First-principles data

cubic antiperovskite Ca3GeO (space group Pm-3m) by MACE-MPA-0 (machine-learned potential) (remark: without LO-TO splitting) -> highest optical phonon frequency at Γ 317 cm-1
rhombohedral ordered Ga0.5Al1.5S3 (space group R-3, no. 148) by SevenNet-l3i5 (machine-learned potential) (remark: without LO-TO splitting) -> highest optical phonon frequency at Γ 418 cm-1
rhombohedral TiAl3O6 (space group R3, no. 146) by MACE-MPA-0 (machine-learned potential) (remark: without LO-TO splitting) -> highest optical phonon frequency at Γ 688 cm-1
cubic ordered In0.75Ga0.25P (space group I-43m, no. 217) by PBEsol (remark: without LO-TO splitting) -> highest optical phonon frequency at Γ 302 cm-1
L10 PtZn (space group P4/mmm), -2.4% biaxial strain in the (001) plane by MACE-MPA-0 (machine-learned potential) (remark: without LO-TO splitting) -> highest optical phonon frequency at Γ 183 cm-1
orthorhombic TiMo2CrB4 (space group Amm2, no. 38) by PET-OMat-S (machine-learned potential) (remark: without LO-TO splitting) -> highest optical phonon frequency at Γ 785 cm-1
SnGe3 (space group P-3m1) by LDA (remark: without LO-TO splitting) -> highest optical phonon frequency at Γ 279 cm-1
cubic CeNi4Cd (space group F-43m, no. 216) by PET-OMat-S (machine-learned potential) (remark: without LO-TO splitting) -> highest optical phonon frequency at Γ 287 cm-1